Calculated properties

1. Cr₂PbTl₂O₈ in R3̄m, p-type carriers: HSE06 + SOC 300 K Seebeck coefficient when doped to 1e+18 carriers per cubic centimeter 709 uV/K, 300 K Seebeck coefficient when doped to 1e+19 carriers per cubic centimeter 511 uV/K, 300 K Seebeck coefficient when doped to 1e+20 carriers per cubic centimeter 314 uV/K, 300 K Seebeck coefficient when doped to 1e+21 carriers per cubic centimeter 132 uV/K